First-principles data

1. InGaZnO4 (R3m) with Sb on 25% of the In sites (3.1×10²¹ cm⁻³), crystal with Ga and Zn in separate layers, periodic array of neutral dopants, at the undoped r2SCAN lattice, no spin-orbit coupling: DFT (r2SCAN) (remark: not checked against measurements) theoretical mean energy of the in-gap dopant band (VBM = 0) 1.57 eV, theoretical bottom of the impurity band in the band gap, measured from the valence band maximum 0.64 eV, theoretical maximum energy of the in-gap impurity band (IB), referenced to Ev 1.85 eV, occupancy of the in-gap impurity band 100 %, fraction of the in-gap impurity band localized on Sb 31 %, weight on the first coordination shell of Sb of the impurity band (IB) within the bandgap 56 %